Calculated properties

TiSiO4 (Cmmm), (100) surface, 12.6 Å film by PBE → mean distance to the nearest neighbour 1.787 Å, distance between the film's outermost nuclei 12.19 Å, shortest distance between two atoms 1.682 Å